SrPb2Sn [P4/mmm] was studied in DFT (PBEsol), where its magnetic moment equals 0.00 μB per atom. Within r2SCAN meta-GGA, Ti₂BS [No. 194] is found to have a magnetic moment of 0.00 μB per atom. Zr₃CS₂ [No. 166] was studied in DFT (PBEsol), where its magnetic moment equals 0.00 μB per atom. praseodymium oxytelluride [No. 139] was studied in r2SCAN meta-GGA (remark: 4f moments left out), where its magnetic moment equals 0.00 μB per atom. Ba₂Cd₂I [No. 194] was studied in r²SCAN+rVV10, where its magnetic moment equals 0.00 μB per atom. ReAlSi [Cmcm] was studied in r2SCAN meta-GGA, where its magnetic moment equals 0.00 μB per atom. PbGeTeO6 [P312] was studied in r2SCAN meta-GGA, where its magnetic moment equals 0.00 μB per atom. Sr₂GaPb [No. 38] was studied in r2SCAN meta-GGA, where its magnetic moment equals 0.00 μB per atom. IrPt₃B₂ [No. 6] was studied in r2SCAN meta-GGA, where its magnetic moment equals 0.00 μB per atom. Within r2SCAN meta-GGA, AgZnVO₄ [No. 82] is found to have a magnetic moment of 0.00 μB per atom. KMgAlF6 [Imma] was studied in r²SCAN+rVV10, where its magnetic moment equals 0.00 μB per atom. Within HSE06+D3, InTeI [Pca21] is found to have a magnetic moment of 0.00 μB per atom. Li₃Sc₃Ge₂As [No. 189] was studied in DFT (PBEsol), where its magnetic moment equals 0.00 μB per atom. Within r²SCAN+rVV10, KSrAs [P4/nmm] is found to have a magnetic moment of 0.00 μB per atom. SrCaAs₂ [No. 189] was studied in r²SCAN+rVV10, where its magnetic moment equals 0.00 μB per atom. Within r²SCAN+rVV10, Be10P2Se7 [I-4m2] is found to have a magnetic moment of 0.00 μB per atom. potassium aluminum sulfate [No. 148] was studied in r2SCAN meta-GGA, where its magnetic moment equals 0.00 μB per atom. lithium tetrahydroberyllate [No. 33] was studied in DFT (PBEsol), where its magnetic moment equals 0.00 μB per atom. CsTi₂(PO₃F)₂(PO₄)F₂ [No. 13] was studied in r2SCAN meta-GGA, where its magnetic moment equals 0.00 μB per atom. PdSbAs [No. 198] was studied in r2SCAN meta-GGA, where its magnetic moment equals 0.00 μB per atom. MgInPO₄ [No. 148] was studied in r²SCAN+rVV10, where its magnetic moment equals 0.00 μB per atom. Within r²SCAN+rVV10, LiBeB₂ [No. 63] is found to have a magnetic moment of 0.00 μB per atom. potassium hydrosulfide [No. 160] was studied in r2SCAN meta-GGA, where its magnetic moment equals 0.00 μB per atom. niobium dioxyfluoride [No. 156] was studied in r2SCAN meta-GGA, where its magnetic moment equals 0.00 μB per atom.